DFT results

* MgMn₂Cl₆ [C2/m]: rVV10 (remark: not the ground state) minimum optical phonon frequency ω_min at the Γ point (imaginary modes negative) 57.78 cm⁻¹
* TiS (titanium monosulfide) [I4₁md], (100) surface plane, 11.2 Å film: HSE06 conduction band minimum below the vacuum level 4.19 eV
* Be₄SO₃ [Imma]: PBEsol (remark: doubtful: the cell and its end members may not have kept one structure) E_mix (ref. BeO and BeS, both P42/mnm) 204.9 meV atom⁻¹
* TiWMn₄ [F4̄3m], Hᵢ×, 24-atom cell, from the pure elements: PBEsol defect formation enthalpy ΔH_f 0.15 eV